{"formula": "tetragonal InLa4Te3", "sg": "I4/mmm, no. 139", "xc": "HSE", "density of states within about 0.2 eV of the Fermi level [states/eV per atom]": 0.313}
{"formula": "AuPtCa4", "case": "(101) slab, approximately 12 Å thick, {111} in cubic notation, with magnesium replacing the outermost calcium", "xc": "GGA-PBEsol", "density of states within about 0.2 eV of the Fermi level [states/eV per atom]": 0.376}
{"formula": "tetragonal AlAg4", "sg": "I4/m, no. 87", "xc": "HSE", "density of states within about 0.2 eV of the Fermi level [states/eV per atom]": 0.241}
{"formula": "PtAg3", "sg": "R-3m", "xc": "r2SCAN+SOC", "density of states within about 0.2 eV of the Fermi level [states/eV per atom]": 0.334, "mean Fermi velocity [10⁵ m/s]": 9.476}
{"formula": "Y2Pt4InGa", "sg": "P-3m1", "case": "(10-10) surface, 11.5 Å film", "xc": "DFT-LDA", "density of states within about 0.2 eV of the Fermi level [states/eV per atom]": 0.514}
{"formula": "orthorhombic Rh5Nb(100) slab", "sg": "Cmmm, no. 65", "case": "5.7 Å thin film", "xc": "GGA-PBEsol", "density of states within about 0.2 eV of the Fermi level [states/eV per atom]": 1.495}
{"formula": "monoclinic Nb4GeSe8", "sg": "C2/m, no. 12", "case": "two-dimensional crystal, 2L", "xc": "HSE", "density of states within about 0.2 eV of the Fermi level [states/eV per atom]": 0.381}
{"formula": "Rh8Co", "sg": "I4/mmm", "case": "(001) surface, 3.7 Å film", "xc": "HISS", "remark": "not the ground state", "density of states within about 0.2 eV of the Fermi level [states/eV per atom]": 0.370, "spin polarisation near the Fermi level [%]": -47.57, "largest spin moment on one atom [μB]": 2.195}
{"formula": "monoclinic Nb2S(100) slab", "sg": "C2/m, no. 12", "case": "6.8 Å thin film", "xc": "r²SCAN", "density of states within about 0.2 eV of the Fermi level [states/eV per atom]": 0.591}
{"formula": "MgHf2Zr", "sg": "P4mm", "case": "(110) surface, 4.4 Å film", "xc": "GGA-PBEsol", "density of states within about 0.2 eV of the Fermi level [states/eV per atom]": 1.254}
{"formula": "LaIrAl3", "case": "(100) film, about 9 Å thick, with Ga for the outermost Al", "xc": "rMS-RPBEl", "remark": "doubtful", "density of states within about 0.2 eV of the Fermi level [states/eV per atom]": 0.594}
{"formula": "monoclinic TaHfSe2Te2", "sg": "P2/m, no. 10", "xc": "HSEsol", "density of states within about 0.2 eV of the Fermi level [states/eV per atom]": 0.361}
{"formula": "tetragonal NiPt2(001) slab", "sg": "I4/mmm, no. 139", "case": "11.0 Å thin film", "xc": "rVV10", "density of states within about 0.2 eV of the Fermi level [states/eV per atom]": 1.300, "spin polarisation near the Fermi level [%]": -51.03, "largest spin moment on one atom [μB]": 0.933, "orbital moment of the most magnetic element [μB]": 0.019}
{"formula": "TiV2", "case": "(10-10) film, about 13 Å thick", "xc": "SOGGA", "density of states within about 0.2 eV of the Fermi level [states/eV per atom]": 1.661}
{"formula": "hexagonal SnNb4C2S(11-20) slab", "sg": "P-6m2, no. 187", "case": "8.1 Å thin film", "xc": "HSE", "density of states within about 0.2 eV of the Fermi level [states/eV per atom]": 0.460}
{"formula": "Y2ZnIn", "sg": "P4/mmm", "case": "(110) surface, 7.6 Å film", "xc": "DFT-LDA", "density of states within about 0.2 eV of the Fermi level [states/eV per atom]": 0.920}
{"formula": "monoclinic Sn2TaS4Se2", "sg": "Cm, no. 8", "case": "two-dimensional crystal, 2L", "xc": "HSE06+D3(BJ)", "remark": "doubtful: the cells may differ in a second way, such as a distortion that only some of them made, so their differences needn't come from the stated change", "density of states within about 0.2 eV of the Fermi level [states/eV per atom]": 0.146}
{"formula": "Mg2HfZn3", "case": "(101) film, about 12 Å thick ({310} on the underlying cubic axes)", "xc": "HSE12+SOC", "density of states within about 0.2 eV of the Fermi level [states/eV per atom]": 0.391}
{"formula": "hexagonal GaZnBa(11-20) slab", "sg": "P63/mmc, no. 194", "case": "10.9 Å thin film", "xc": "TM", "density of states within about 0.2 eV of the Fermi level [states/eV per atom]": 0.936}
{"formula": "rhombohedral Zn3Sr(11-20) slab", "sg": "R-3m, no. 166", "case": "4.3 Å thin film", "xc": "HSE", "density of states within about 0.2 eV of the Fermi level [states/eV per atom]": 0.698}
{"formula": "monoclinic Cu3Pd2Y2(110) slab", "sg": "C2/m, no. 12", "case": "7.7 Å thin film", "xc": "r²SCAN", "density of states within about 0.2 eV of the Fermi level [states/eV per atom]": 0.537}
{"formula": "rhombohedral Zn2Au4YMg(11-20) slab", "sg": "R-3m, no. 166", "case": "4.5 Å thin film", "xc": "BEEF-vdW", "remark": "doubtful", "density of states within about 0.2 eV of the Fermi level [states/eV per atom]": 0.495}
{"formula": "Ca3PdIn3Ge2", "sg": "P-62m", "case": "(10-10) surface, 12.6 Å film", "xc": "GAM", "density of states within about 0.2 eV of the Fermi level [states/eV per atom]": 0.517}
{"formula": "tetragonal RuMn4Hf5(110) slab", "sg": "P4/mmm, no. 123", "case": "8.9 Å thin film", "xc": "GGA-PBEsol", "density of states within about 0.2 eV of the Fermi level [states/eV per atom]": 1.110, "spin polarisation near the Fermi level [%]": -55.71, "largest spin moment on one atom [μB]": 2.498}